DFT results

RPBE ΔSCF on r²SCAN+rVV10 geometries gives a C atom (in C4H9S; bonded to 3 H and C) of reacted BuSH (split into C4H9S (on Co) and H (on Co)) on uncovered (0001) face of cobalt (surface concentration Γ = 1.19 nm⁻²) (remark: its lab check passed, but had no case like this; other products may be lower; the hole is probably overscreened in this small cell) a C 1s core-electron binding energy (CEBE) from EF on a scale anchored to one measured line of 284.60 eV. RPBE//r²SCAN+rVV10 gives the reaction Hf* + 4 F* → Hf vacancy + HfF4(g) at a top Hf atom (originally bonded to 5 F and 1 O) on amorphous HfO2 with 6.7 F per nm² (1.19 nm² cell) (remark: not checked against measurements; one patch of a glass that a learned potential made; the surface is metastable, as it has a lower form) an E_des(etch product) of 1.52 eV. ωB97M-V/SMD//B3LYP-D4 predicts that the breaking of the Ge–H bond in GeH3-H by aqueous OH⁻ (associative pathway, 3 additional explicit waters, etchant concentration 1 mol/L) (remark: this method missed its lab check; no saddle was found, so a constrained structure stands in for it) has an electronic energy ΔE of the second TS (rupture of the Ge–H bond) measured from the separated reactants of 74.1 kJ mol⁻¹. RPBE//r²SCAN+rVV10 predicts that the ligand transfer F* + SiCl4 → Cl* + SiFCl3, which hands Cl to a top Al atom (originally bonded to 6 F; already with 1 Cl in place of as many F) on six-coordinate site of α-AlF3(01-12) (1.92 nm² supercell) (remark: r2SCAN+rVV10 missed its lab check on barriers; the product has a lower form) has an overall activation energy with desorption included, taken as the largest climb from any state to a later one of 2.46 eV. r²SCAN predicts that tetragonal Hf0.5Zr0.5O2:Si (P42/nmc, Si at 6.25% of cations) (epitaxially strained to the (001) plane of the polar phase at -2% biaxial strain, in its own lowest-energy orientation, single Hf15Zr15Si2O64 SQS) (remark: the same calculation in r2SCAN+rVV10 missed its lab check; the tetragonal cell is distorted, and is tetragonal only on average) has a ⟨ε^S⟩, static relative permittivity of 25.1, a static dielectric constant ε33 along the film normal (fixed strain, 4-fold axis along the normal) of 20.6, an ε_min^S (static, smallest principal value) of 20.3, an intermediate principal static κ at fixed strain of 24.4 and a largest principal low-frequency dielectric constant, clamped (fixed strain) of 30.5. PBEsol on HSE06 geometries predicts that a Ga monovacancy adjacent to a P monovacancy in 3C-gallium phosphide (charge +1, spin 1/2, about Cs symmetry, nucleus: P with 4 Ga at 2.36 to 2.38 Å, 3.84 Å from the atom with the most spin) (remark: the isotropic part lacks core polarization; in a test radical the isotropic part was over 25% off the all-electron value) has an isotropic ³¹P hyperfine coupling constant of 27.7 MHz and an anisotropic part of the ³¹P hyperfine tensor, (A∥ − a_iso)/2 of 16.5 MHz. rev-vdW-DF2 gives acac_ad + H2O_ad → Hacac_ad + OH_ad on the (111) surface of Pt (Hacac: acetylacetone (enol), acac: acetylacetonate) a breaking O-H bond distance at the TS of 1.23 Å, a forming O-H bond distance at the TS of 1.21 Å, a modulus of the imaginary harmonic frequency of the transition structure on a rigid slab of 795 1/cm, a Q_ads^TS (Bader, net) of -0.26 e and an E_ZPE(TS) − E_ZPE(IS) of -0.09 eV. PBEsol gives Mo at a substitutional site in face-centered cubic rhodium (remark: this method missed its lab check) an elastic dipole P, with Pij = P δij (positive for expansion of the host) of 2.8 eV.